formula & symmetry & case & method & remark & result \\
\hline
Cd$_{2}$Mg$_{3}$Te$_{6}$Zn & P$\bar{4}$m2, No. 115 & - & HSE06 hybrid DFT & - & mean electron effective mass 0.15 m_e \\
Al$_{2}$CCe$_{2}$Ru$_{2}$ & C2/m, No. 12 & uniaxial strain ε = -1% along [100] & r2SCAN meta-GGA & doubtful: the cells may be in different spin or electronic states, so their differences needn't come from the stated change & density of states within about 0.2 eV of the Fermi level 1.099 states/eV per atom; spin polarisation near the Fermi level 50.39 %; largest spin moment on one atom 0.710 μB \\
Cu$_{4}$Pd$_{2}$Ti & C2/m, No. 12 & - & BEEF-vdW & - & formation energy -0.24 eV/atom \\
FeN$_{2}$Sr & Cmce, No. 64 & under biaxial strain of +2.25% in the (100) plane & r2SCAN meta-GGA & - & density of states within about 0.4 eV of the Fermi level 0.597 states/eV per atom; energy relative to the unstrained cell 8.632 meV/atom; mean in-plane stress, positive in tension 4.385 GPa \\
As$_{4}$GeSTe$_{6}$ & P$\bar{3}$m1, No. 164 & - & LDA (VWN) & - & mean electron effective mass 0.15 m_e \\
VIrRhCo & Pmmm & at 2 GPa & HSE06 hybrid DFT & - & volume 12.4 Å³/atom \\
Pb$_{3}$S$_{4}$Sn & Cmmm, No. 65 & at 4.5 gigapascals & DFT-LDA & - & volume 22.7 Å³/atom \\
Pb$_{7}$SSe$_{4}$Te$_{2}$ & R$\bar{3}$m, No. 166 & - & BEEF-vdW & doubtful: it includes the strain energy of another functional's geometry & formation energy -0.54 eV/atom \\